formula & case & functional & remark & dTS(H–O) of the bond formed in the reaction [Å] & dTS(Si–O) of the bond formed in the reaction [Å] & dTS(O–H) of the bond cleaved in the reaction [Å] & dTS(Si–O) of the bond cleaved in the reaction [Å] & lower limit of the transition-state imaginary frequency [cm^-1] & zero-point energy correction to the transition-state energy relative to the separated reactants [eV] \\
\hline
methylated amorphous SiO2 with 2.8 Si-CH3/nm² and 1.4 OH/nm² (model of SiOCH) & reaction OH* + Hhfac → hfac* + H2O (Hhfac = hexafluoroacetylacetone (enol)), slab cell with a surface area of 1.45 nm² & r²SCAN+rVV10 & one patch of a glass that a learned potential made; the slab may have a lower form & 0.96 & 1.69 & 3.23 & 2.75 & 36 & 0.03 \\